Task: estimate the r2SCAN ΔSCF result for an O atom (neighbours Ga at 1.87 Å (which has 4 O), Ga at 1.88 Å (4 O), Ga at 1.91 Å (4 O)) in indium gallium oxide (amorphous, 1 In per 2 Ga) (defect-free, quenched sample 5) (remark: not checked against measurements; a learned potential made the glass).
Answer: O 1s core-level shift (CLS) from the mean O binding energy in the pristine film 0.63 eV

Q: What does LAK on r2SCAN geometries give for an O atom (bonded to 2 In and 2 Zn; 3.39 Å from the defect) at interstitial H (charge +1; as a hydroxyl; nearest metals Zn at 2.4 Å, Zn at 2.5 Å, In at 2.6 Å, In at 2.7 Å and In at 2.7 Å) in indium zinc oxide (amorphous, 1 In per 3 Zn) (remark: such values missed their lab check; a learned potential made the glass)?
A: The ¹⁷O C_Q is 2.56 MHz.

Q: What does PBEsol on HSE06 geometries give for cadmium replacing indium (Cd_{In}) in bixbyite indium oxide (charge +1, spin 1, on the In site with 6 O at a mean 2.19 Å, about C2 symmetry, nucleus: In with 6 O at 2.12 to 2.29 Å, 2.29 Å from the atom with the most spin, mean of 2 alike) (remark: a lower, rearranged state exists)?
A: The ¹¹⁵In nuclear quadrupole coupling constant is 165 MHz and the local spin population from Voronoi analysis is -0.004 electrons.

Q: What does r2SCAN give for an O atom (bonded to 3 Ga; 2.78 Å from the defect) at an O vacancy holding one H (charge +1; as H on metal; the missing O was bonded to 3 Ga; nearest metals Ga at 1.5 Å, Ga at 1.9 Å, Ga at 3.4 Å, Ga at 3.6 Å and Ga at 3.6 Å) in indium gallium oxide (amorphous, 1 In per 5 Ga) (remark: not checked against measurements; a learned potential made the glass; includes a lasting rearrangement of the glass; without the cell's charged background, about 0.2 eV higher per unit of positive charge; with the core hole its sign may differ)?
A: The O 1s binding energy shift without final-state effects, relative to the O average in the defect-free film is 0.47 eV and the defect-induced initial-state shift in the O 1s binding energy of the same atom is 0.10 eV.